First-principles data

HISS gives a (100) film of Ru1 Si2 Ti2 (approximately 9 Å thick, indexed in the unit cell of the ordered structure) a calculated band gap of 0.00 eV.
DFT-r2SCAN gives the (110) face of In1 Se4 Sn3 in P4/mmm (8.9-Å-thick slab) a calculated band gap of 0.00 eV.
HISS+SOC predicts that the (11-20) face of Bi1 Mg1 O3 in R-3 (11.1-Å-thick slab) has a calculated band gap of 2.75 eV.
DFT-HSE06 predicts that Ir1 O12 Sc6 in R-3 has a calculated band gap of 2.06 eV.
WC gives the (0001) face of Mg4 Pt3 in R-3m (21.2-Å-thick slab) a calculated band gap of 0.00 eV.
DFT-r2SCAN predicts that the (100) face of Al1 Ga2 In2 N5 in C2 (7.4-Å-thick slab) has a calculated band gap of 0.57 eV.
DFT-r2SCAN gives the (0001) face of Au3 Cu3 Ga1 in P6_3/m (4.5-Å-thick slab) a calculated band gap of 0.00 eV.
As measured, bulk Cs2AgF4 (phase not stated) has an optical gap of 2.2 eV (charge-transfer absorption, optical absorption). DFT-HSE06 gives the (100) face of K2NiF4-type Cs2AgF4 in I4/mmm (11.1-Å-thick slab) a calculated band gap of 0.00 eV.